With r2SCAN linear response, mean field, we obtain for Ba2Co2O5 (C2/c) (transition: Néel) a mean-field Néel temperature by linear response of 1027 K.
Calculations on La3AgSnS7 (P63) with HSE06 yield a volume of 23.8 Å³ per atom.
With r2SCANh, we obtain for LiCuZnS2 (P3m1) a formation energy of -0.90 eV per atom.
With PBE, we obtain for CaIn2Bi2 (P63/mmc) a density of 6.42 g/cm³, an energy above competing phases of 23 meV/atom, a cohesive energy of 2.62 eV/atom and a states at Fermi level of 0.10 per eV per atom.
With DD-r2SCANH, we obtain for KB5O6(OH)4 (Aea2, orthorhombic) a calculated band gap of 10.22 eV.
Calculations on K2PtAs2Se6 (P-3, trigonal) with r2SCAN+rVV10 yield a volume of 26.7 Å³ per atom.
With r2SCAN, we obtain for Li11Bi2I5 (R3m, rhombohedral) a calculated band gap of 1.66 eV.
Calculations on NaMgN (P4/nmm, tetragonal) with r2SCANh yield a net magnetic moment of 0.00 μB per atom.
With r2SCAN+U, we obtain for Na5Mn24O48 (P4/m) a formation energy of -1.92 eV per atom.
Calculations on Cu (Fm-3m) with r2SCAN yield a formation energy of 0.00 eV per atom.
Calculations on NaTcO3 (Pnma) with r2SCAN yield a bulk modulus of 146 GPa.
With PBEsol+DMFT at 600 K, paramagnetic, we obtain for Ca2CuO3 (Immm) (double counting: following, kelvin: 600) a paramagnet's largest lasting local moment along one axis by DMFT of 0.8 μB and a largest instantaneous local moment along one axis by DMFT of 0.92 μB.